compound, space group, theory, result, lab value
monoclinic Sc2Ti3Si4 (scandium titanium silicide), P21/c, r2SCAN, density 3.88 g/cm³; energy above competing phases -32 meV/atom; cohesive energy 5.40 eV/atom; states at Fermi level 0.70 per eV per atom, -
triclinic TiV3O8 (titanium vanadium oxide), P1, r2SCAN+U, density 3.92 g/cm³; energy above competing phases 23 meV/atom, -
cubic Tb-Pd-Ga compound Tb4PdGa12, Im-3m, r2SCAN, density 8.33 g/cm³; energy above competing phases -8 meV/atom; states at Fermi level 0.19 per eV per atom, -
tetragonal ZnSiBi2, P-4m2, r2SCAN+rVV10, density 7.05 g/cm³; energy above competing phases 251 meV/atom; cohesive energy 2.65 eV/atom; states at Fermi level 0.10 per eV per atom, -
Ag2MoO4, Fd-3m, r2SCAN, density 6.21 g/cm³; energy above competing phases -25 meV/atom; cohesive energy 4.56 eV/atom, "density = 6.18 g/cm³ (cubic, 298 K)"
hexagonal Ta2N, P-31m, r2SCAN, density 15.68 g/cm³; energy above competing phases -107 meV/atom; cohesive energy 7.89 eV/atom; states at Fermi level 0.29 per eV per atom, "Ta2N (P63/mmc): cohesive energy = 7.98 eV per atom (atomization enthalpy at 298 K, thermochemical cycle); Ta2N (hexagonal): density = 15.8 g/cm³"
Sc2ZnO4 spinel, -, r2SCAN, density 4.38 g/cm³; energy above competing phases 41 meV/atom; cohesive energy 6.17 eV/atom, -
rhombohedral AuCrTe2 (gold chromium telluride), R3m, r2SCAN, density 8.01 g/cm³; energy above competing phases 96 meV/atom; cohesive energy 3.09 eV/atom; states at Fermi level 0.26 per eV per atom, -
orthorhombic Y-Ni-Au compound Y4NiAu3, Pmm2, r2SCAN, density 9.10 g/cm³; energy above competing phases 13 meV/atom; cohesive energy 4.72 eV/atom; states at Fermi level 0.63 per eV per atom, -
rhombohedral TaCu3Te3S, R3m, r2SCAN+rVV10, density 6.70 g/cm³; energy above competing phases 18 meV/atom; cohesive energy 4.31 eV/atom, -
tetragonal CuZn2AlSe4 (copper zinc aluminum selenide), I-4, r2SCAN, density 5.03 g/cm³; energy above competing phases 2 meV/atom; cohesive energy 3.37 eV/atom, -
cubic Zr-Cu-Ag compound ZrCu4Ag, F-43m, PBEsol, density 9.20 g/cm³; energy above competing phases -39 meV/atom; states at Fermi level 0.67 per eV per atom, -
tetragonal Fe5B3 (iron boride), I4/mcm, r2SCAN, density 7.22 g/cm³; energy above competing phases 12 meV/atom; cohesive energy 5.48 eV/atom; states at Fermi level 0.46 per eV per atom, -
orthorhombic K2PtAs (potassium platinum arsenide), Cmcm, r2SCAN, density 5.30 g/cm³; energy above competing phases -32 meV/atom; cohesive energy 3.13 eV/atom; states at Fermi level 0.30 per eV per atom, -
Li5Sr3Ag2, P4/mbm, r2SCAN, density 3.00 g/cm³; energy above competing phases 19 meV/atom; cohesive energy 2.00 eV/atom; states at Fermi level 0.53 per eV per atom, -
Ag8GeS6, Pna21, r2SCAN, density 6.20 g/cm³; energy above competing phases -23 meV/atom; cohesive energy 3.20 eV/atom, "density = 6.1 g/cm³ (argyrodite, specific gravity of mineral)"
orthorhombic ZrNb2C2 (zirconium niobium carbide), Immm, r2SCAN, density 7.06 g/cm³; energy above competing phases 14 meV/atom; cohesive energy 7.50 eV/atom; states at Fermi level 0.29 per eV per atom, -
trigonal Hf3TaAl2C2 (hafnium tantalum aluminum carbide), P3m1, r2SCAN, density 10.39 g/cm³; energy above competing phases 38 meV/atom; cohesive energy 6.91 eV/atom; states at Fermi level 0.31 per eV per atom, -
tetragonal PbNi2V2O8 (lead nickel vanadium oxide), I41cd, r2SCAN+U, density 5.83 g/cm³; energy above competing phases -12 meV/atom, -
monoclinic GaTe, -, r2SCAN+rVV10, density 5.38 g/cm³; energy above competing phases -87 meV/atom; cohesive energy 3.18 eV/atom, density = 5.44 g/cm³ (monoclinic)
NdScGe, I4/mmm, r2SCAN+rVV10, density 5.90 g/cm³; energy above competing phases -47 meV/atom; states at Fermi level 0.49 per eV per atom, -
cubic AcP (actinium phosphide), Fm-3m, r2SCAN, density 6.81 g/cm³; cohesive energy 5.21 eV/atom, -
monoclinic Sm2AlGe6 (samarium aluminum germanide), C2/m, r2SCAN, density 6.79 g/cm³; energy above competing phases 29 meV/atom; states at Fermi level 0.24 per eV per atom, -
trigonal GeSiTe3, P-31m, rev-vdW-DF2, density 5.56 g/cm³; energy above competing phases -2 meV/atom; states at Fermi level 0.50 per eV per atom, -
perovskite ScHoO3, -, r2SCAN, density 7.08 g/cm³; energy above competing phases 21 meV/atom, -
Hf3SnO8, P2, r2SCAN, density 8.90 g/cm³; energy above competing phases 34 meV/atom; cohesive energy 7.04 eV/atom, -
rhombohedral Sr3Nb2O8 (strontium niobium oxide), R-3m, r2SCAN+rVV10, density 4.77 g/cm³; energy above competing phases 79 meV/atom; cohesive energy 6.42 eV/atom, -
monoclinic ZnAg2SiS4, Pc, r2SCAN, density 4.36 g/cm³; energy above competing phases -15 meV/atom; cohesive energy 3.58 eV/atom, "density = 4.366 g/cm³ (monoclinic, calculated from X-ray cell)"
Hf3GeO8, I-42m, r2SCAN, density 9.43 g/cm³; energy above competing phases 12 meV/atom; cohesive energy 7.11 eV/atom, -
cubic Sc-Ru-Ga compound ScRu4Ga3, Im-3m, r2SCAN, density 9.70 g/cm³; energy above competing phases 9 meV/atom; cohesive energy 5.16 eV/atom; states at Fermi level 0.78 per eV per atom, -
Sc3CuSi2, Pnma, r2SCAN+rVV10, density 3.86 g/cm³; energy above competing phases 33 meV/atom; cohesive energy 5.11 eV/atom; states at Fermi level 0.58 per eV per atom, -
triclinic Mg-Pd-Au compound MgPd7Au4, P-1, r2SCAN, density 13.59 g/cm³; energy above competing phases 5 meV/atom; cohesive energy 3.90 eV/atom; states at Fermi level 0.49 per eV per atom, -